Simulation summary

Task: estimate the DFT-PBEsol result for Sr2MgRhO6 in I4/m (remark: not the ground state; doubtful).
Answer: ΔH_f -2.1 eV/atom